DFT results

LDA run on scrutinyite-type SnO2(001), 10.5 Å slab (remark: doubtful: it includes the strain energy of another functional's geometry) finished: surface energy = 1.8 J/m²
PBE+D3(BJ) run on ordered In0.25Ga0.25Al0.5N(010) (Cm, No. 8), 4.8 Å slab (remark: doubtful: it includes the strain energy of another functional's geometry) finished: surface energy = 2.1 J/m²
r2SCAN run on TiIrSi2(100) (Pmn21, No. 31), 7.9 Å slab (remark: doubtful: it includes the strain energy of another functional's geometry) finished: surface energy = 1.4 J/m²
r2SCAN run on Te (Pm-3m), (001) surface, 12.8 Å film finished: surface energy = 0.2 J/m²
PBE run on ordered CuIn0.5Al1.5(110) (Fmm2, No. 42), 6.5 Å slab finished: surface energy = 0.8 J/m²
r2SCAN run on simple cubic Ge(111), 6.2 Å slab (remark: doubtful: this method may have relaxed the cell to another structure than the given one) finished: surface energy = 0.8 J/m² [experiment: Ge (Fd-3m): surface energy = 1.06 J/m² ((111) face)]
PBEsol run on ordered Zr0.5Ti0.5Si(010) (Pmc21, No. 26), 5.1 Å slab finished: surface energy = 2.5 J/m²
PBEsol run on MnCoP(010) (Pnma, No. 62), 5.1 Å slab finished: surface energy = 2.5 J/m²
PET-MAD-S 1.6 (machine-learned potential) run on In (R-3m), (11-20) surface, 9.0 Å film finished: surface energy = 0.4 J/m² [experiment: In (I4/mmm): mean surface energy = 0.63 J/m² (generally measured just below melting point)]
RPBE run on D022 TaAl3 (I4/mmm), (100) surface, 7.7 Å film (remark: doubtful: it includes the strain energy of another functional's geometry) finished: surface energy = 1.9 J/m²
PBEsol run on cubic NbC(001), 9.0 Å slab (remark: doubtful: it includes the strain energy of another functional's geometry) finished: surface energy = 1.8 J/m² [experiment: NbC (Fm-3m): mean surface energy = 2.35 J/m²]
LDA run on NbAs2(100) (C2/m, No. 12), 16.3 Å slab (remark: doubtful: it includes the strain energy of another functional's geometry) finished: surface energy = 1.8 J/m²
r2SCAN run on HfMoN2O2(001) (C2/m, No. 12), 13.0 Å slab finished: surface energy = 0.7 J/m²
PBE run on Au(111) (Fm-3m, No. 225), 11.7 Å slab (remark: doubtful: it includes the strain energy of another functional's geometry) finished: surface energy = 0.6 J/m² [experiment: Au (Fm-3m): mean surface energy = 1.35 J/m²]
PBE run on ZnSiP2(11-20) (P3m1, No. 156), 3.8 Å slab finished: surface energy = 0.4 J/m²
rigid-ion Morse (force field) run on ZrTiO4 (I41/a), (001) surface, 5.2 Å film finished: surface energy = 1.2 J/m²
PBEsol run on Ni2TlS2 (I4/mmm), (101) surface, 3.6 Å film finished: surface energy = 0.5 J/m²
PW91 run on Ag2CuAl2(001) (Immm, No. 71), 20.4 Å slab (remark: doubtful: it includes the strain energy of another functional's geometry) finished: surface energy = 1.2 J/m²
PET-MAD-S 1.6 (machine-learned potential) run on wurtzite InN (P63mc), (10-10) surface, 6.1 Å film finished: surface energy = 1.3 J/m²
MACE-MPA-0 (machine-learned potential) run on L12 Fe3Ge(111), 6.3 Å slab finished: surface energy = 1.6 J/m²
PET-MAD-S 1.6 (machine-learned potential) run on Cs2SiF6(110) (Fm-3m, No. 225), 6.3 Å slab finished: surface energy = 0.2 J/m²
PET-OMat-S (machine-learned potential) run on NaCl-type LiBr(001), 16.5 Å slab finished: surface energy = 0.1 J/m²
PET-OMAD-S (machine-learned potential) run on NbIrSi(010) (Pnma, No. 62), 7.6 Å slab finished: surface energy = 2.9 J/m²
PET-OMat-S (machine-learned potential) run on TaW3 (Cmmm), (010) surface, 4.5 Å film finished: surface energy = 2.9 J/m²